Calculated properties

## Ga2AlAs2Sb (I-4m2)
PBEsol results
formation energy per atom: -0.26 eV per atom